- Bi3SbTe6 (space group Cm, monoclinic): PBEsol+D3(BJ) volume 32.0 Å³/atom
- Ir4Pd2ZnCuB4 (space group P1): rSCAN density of states within about 0.4 eV of the Fermi level 0.305 states/eV per atom